DFT results

| Crystal | Symmetry | Method | Remark | Result |
|---|---|---|---|---|
| As2S5 | Fdd2 | r2SCAN+rVV10 | - | electric field gradient V_zz at As -18.2 ×10²¹ V/m²; arsenic electric field gradient (EFG) asymmetry parameter 0.16; unsigned quadrupole coupling constant (QCC) of As 137 MHz; highest ν_NQR(As) 68.6 MHz |
| W2O2(PO4)(P2O7) | P-1 | r2SCAN+U | - | net μ_spin (SOC) 0.98 μB per formula unit |
| Ag4Al3Zn2 | C2/m | r2SCAN | - | average QTAIM atomic volume of Ag 20.2 Å^3; average QTAIM atomic volume of Zn 15.3 Å^3; average QTAIM atomic volume of Al 11.6 Å^3 |
| BiCeCl6 | C2/m | r2SCAN+rVV10 | - | Ce-site μ_spin magnitude (incl. SOC) 0.98 Bohr magnetons; net μ_spin (SOC) 0.99 μB per formula unit |
| CeCo2Ge2 | I4/mmm | r2SCAN | metallic, and in good metals electrons carry most of the heat | ratio of bulk modulus to shear modulus 1.71; longitudinal wave velocity 4.94 km s⁻¹; transverse sound velocity 2.83 km s⁻¹; average speed of sound 3.14 km s⁻¹; θ_D 367 K; κ_min 0.91 W/mK |
| CoIr2Mo | Amm2 | r2SCAN | - | bulk elastic modulus 307 GPa |
| YAg3In2 | C2/m | r2SCAN | - | σ_abs/V for a small spherical nanoparticle in water at λ = 400–700 nm 18 μm²/μm³; σ_abs/V for a small spherical nanoparticle in water at λ = 700–1350 nm 4.0 μm²/μm³ |
| Al2GeY | P4/mmm | r2SCAN | - | interband ε_2 at 3 eV 15; interband ε_2 at 5 eV 6.8 |
| IrTiY | P4/nmm | r2SCAN | - | average QTAIM atomic volume of Y 17.2 Å^3; average QTAIM atomic volume of Ti 10.7 Å^3; average QTAIM atomic volume of Ir 34.8 Å^3 |
| C3CrNbSc2 | Cmcm | r2SCAN | metallic, and in good metals electrons carry most of the heat | ratio of bulk modulus to shear modulus 1.59; longitudinal wave velocity 8.23 km s⁻¹; transverse sound velocity 4.81 km s⁻¹; average speed of sound 5.34 km s⁻¹; θ_D 682 K; κ_min 1.8 W/mK |
| As2BiLa4P | P2/m | r2SCAN+rVV10 | - | average QTAIM atomic volume of La 23.4 Å^3; average QTAIM atomic volume of Bi 42.7 Å^3; average QTAIM atomic volume of As 36.5 Å^3; average QTAIM atomic volume of P 35.7 Å^3 |
| CuGaIrNi | F-43m | r2SCAN | - | 3d orbital population per Ni atom (occupied states) 8.9; barycentre of the filled part of the Ni 3d band referenced to the Fermi energy -1.60 eV; 5d orbital population per Ir atom (occupied states) 8.2; barycentre of the filled part of the Ir 5d band referenced to the Fermi energy -2.87 eV; 3d orbital population per Cu atom (occupied states) 9.7; barycentre of the filled part of the Cu 3d band referenced to the Fermi energy -2.78 eV |